LiK₂Sb (Cmcm); DFT-PBE; ΔH_f: -0.49 eV/atom
defect chalcopyrite Ga₂CdSe₄; r²SCAN+rVV10 (remark: doubtful: it includes the strain energy of another functional's geometry); ΔH_f: -0.72 eV/atom
MgLi₂Sb (P6₃/mmc); PET-MAD-S 1.6 (machine-learned potential); ΔH_f: -0.42 eV/atom
Pb2SnTiO6 (P4/mmm); LAK (remark: doubtful: it includes the strain energy of another functional's geometry); ΔH_f: -2.19 eV/atom
GaInPSb (Cm); DFT-PBE; ΔH_f: -0.18 eV/atom
Sb₂ScAlO₆ (Pmm2); rev-vdW-DF2; ΔH_f: -2.34 eV/atom
TaNbN2 (P3m1); DFT-PBEsol (remark: doubtful: it includes the strain energy of another functional's geometry); ΔH_f: -0.88 eV/atom
AgNiRu (Fmm2); DFT-PBE; ΔH_f: 0.44 eV/atom
CoFeB (Cm); LAK (remark: doubtful: it includes the strain energy of another functional's geometry); ΔH_f: -0.07 eV/atom
Al₅P₄As (R3m); PET-MAD-S 1.6 (machine-learned potential); ΔH_f: -0.71 eV/atom
VTiTa₂Ge₄ (P2/m); DFT-PBE (remark: doubtful: it includes the strain energy of another functional's geometry); ΔH_f: -0.05 eV/atom
HgAgI₂ (P3m1); DFT-PBEsol; ΔH_f: -0.18 eV/atom